Simulation summary

Within B2GP-PLYP-D3(BJ)//ωB97X-D3(BJ), bond scission in a free FeCl(CO)2 molecule to form FeCl(CO) and CO (remark: not checked against measurements; a ground state's spin is unsure; spin-contaminated) is found to have an energy required to break the bond at T = 0 K of 0.95 eV. the gas-phase dissociation NEt → C2H5 + N (parent molecule: ethylnitrene) was studied in B2GP-PLYP-D3(BJ)//ωB97X-D3(BJ) (remark: not checked against measurements), where its energy required to break the bond at T = 0 K equals 3.03 eV. Within PBE0-D3(BJ)//ωB97X-D3(BJ), the gas-phase dissociation SnEt2Cl2 → SnEtCl2 + C2H5 (remark: not checked against measurements) is found to have an energy required to break the bond at T = 0 K of 2.57 eV. the gas-phase dissociation GeHF → GeH + F was studied in CCSD(T)//ωB97X-D3(BJ) (remark: not checked against measurements), where its energy required to break the bond at T = 0 K equals 5.28 eV. the gas-phase dissociation RuCpCl(CO) → RuCl(CO) + Cp was studied in B2GP-PLYP-D3(BJ)//ωB97X-D3(BJ) (remark: not checked against measurements; a ground state's spin is unsure), where its energy required to break the bond at T = 0 K equals 4.45 eV. Within PBE0-D3(BJ)//ωB97X-D3(BJ), the gas-phase dissociation BCl2(NMe2) → BCl(NMe2) + Cl (remark: not checked against measurements) is found to have an energy required to break the bond at T = 0 K of 5.07 eV. the reaction TeS2(g) → TeS(g) + S(g) was studied in B2GP-PLYP-D3(BJ)//ωB97X-D3(BJ) (remark: not checked against measurements), where its energy required to break the bond at T = 0 K equals 2.54 eV. Within CCSD(T)//ωB97X-D3(BJ), the gas-phase dissociation Se(NH2)(NEtMe) → Se(NH2) + NEtMe (remark: not checked against measurements) is found to have an energy required to break the bond at T = 0 K of 2.02 eV. the gas-phase dissociation AsPhCl2 → AsPhCl + Cl was studied in ωB97M-V//ωB97X-D3(BJ) (remark: not checked against measurements), where its energy required to break the bond at T = 0 K equals 3.19 eV. Within ωB97M-V//ωB97X-D3(BJ), the gas-phase dissociation C6H5Br → Ph + Br (parent molecule: bromobenzene) (remark: not checked against measurements) is found to have an energy required to break the bond at T = 0 K of 3.47 eV. the reaction CoF3(g) → CoF2(g) + F(g) was studied in CCSD(T)//ωB97X-D3(BJ) (remark: not checked against measurements), where its energy required to break the bond at T = 0 K equals 3.12 eV. Within CCSD(T)//ωB97X-D3(BJ), the gas-phase dissociation SiH2(SMe) → SiH(SMe) + H (remark: not checked against measurements) is found to have an energy required to break the bond at T = 0 K of 2.21 eV. Within r2SCAN-D4//ωB97X-D3(BJ), the gas-phase dissociation ZnCp2 → ZnCp + Cp (remark: not checked against measurements) is found to have an energy required to break the bond at T = 0 K of 2.38 eV. Within r2SCAN-D4//ωB97X-D3(BJ), the gas-phase dissociation IrCp(CO)(OH2) → Ir(CO)(OH2) + Cp (remark: not checked against measurements) is found to have an energy required to break the bond at T = 0 K of 2.76 eV. the gas-phase dissociation Sn(allyl)Me3 → SnMe3 + allyl was studied in B2GP-PLYP-D3(BJ)//ωB97X-D3(BJ) (remark: not checked against measurements), where its energy required to break the bond at T = 0 K equals 2.37 eV. the gas-phase dissociation SiH3(NsBu2) → SiH3 + NsBu2 was studied in r2SCAN-D4//ωB97X-D3(BJ) (remark: not checked against measurements), where its energy required to break the bond at T = 0 K equals 3.31 eV.